Computed values

We ran r2SCAN on tetragonal Co2 O1 S1 (No. 115) (ISPIN = 1) and found that its N(E) within ~0.4 eV of E_F is 0.997 states/eV per atom.
When trigonal C2 Hf1 Mo2 Nb1 (No. 156) is calculated with r2SCAN, the V/N is 14 Å3/atom.
When tetragonal Ge2 Na1 Zn2 (No. 139) is calculated with r2SCAN, the formation energy from the elements is -0.1 eV atom⁻¹.
We ran PBEsol+D3(BJ) on InGa3P3Sb (Pmm2) (+2.4% uniaxial strain along [100], other dimensions held) and found that its N(E) within ~0.2 eV of E_F is 0.015 states/eV per atom.